Computed values

Zn4SeS3 in P-43m, #215, silicon-on-zinc substitution (Si_Zn), alloy with ordered site occupancies by r2SCAN meta-GGA → nearest-neighbour Si–S distance, charge state +2 2.17 Å, displacement of Si from the lattice site in charge state +2 0.03 Å